When the (11-2) surface of Tb2Pt9Ge3 (C2/c) is calculated with DFT-r2SCAN, the specific surface energy is 1.5 J m-2.